compound  space group  theory  result  lab value
ordered In0.5Al0.5N  No. 33  r2SCAN + spin-orbit coupling  r2SCAN gap with the coupling 2.04 eV  In0.5Al0.5N (alloy, wurtzite, P63mc): optical gap = 2.56 eV (film, sputtered on sapphire, degenerate n-type 10^20-10^21 cm-3, Burstein-Moss shifted)
Cs2MoBr2Cl4  No. 139  r2SCAN+U+rVV10  magnetic moment 0.00 μB per atom  -
TaMo2Cr  No. 99  r2SCAN  electrons per atom (filled shells, Ta 5d) 3.9; band centre from the Fermi level (filled shells, Ta 5d) -2.43 eV; electrons per atom (filled shells, Mo 4d) 5.2; band centre from the Fermi level (filled shells, Mo 4d) -2.62 eV; electrons per atom (filled shells, Cr 3d) 5.1; band centre from the Fermi level (filled shells, Cr 3d) -1.86 eV  -
Tl2AgInF6  No. 225  r2SCAN + spin-orbit coupling  valence spin splitting 0.00 meV; valence spin splitting coefficient α 0.00 eV Å; conduction spin splitting 0.00 meV; conduction spin splitting coefficient α 0.00 eV Å  -
BaGe(BO3)2  No. 148  r2SCAN  energy above hull 30 meV/atom; cohesive energy 6.11 eV/atom; density 4.63 g/cm³  -
BaPdBiSb  No. 63  r2SCAN+rVV10  field gradient Vzz (Ba) 1.94 ×10²¹ V/m²; field gradient's asymmetry (Ba) 0.36; quadrupole coupling size (Ba) 11.1 MHz; highest NQR line (Ba) 5.65 MHz; field gradient Vzz (Pd) 2.13 ×10²¹ V/m²; field gradient's asymmetry (Pd) 0.68  -
Y2IrAl  No. 11  r2SCAN  interband ε2 (3 eV) 9.7; interband ε2 (5 eV) 6.0  -
KMnAuS2  No. 67  r2SCAN+rVV10  electron effective mass 0.59 electron masses  -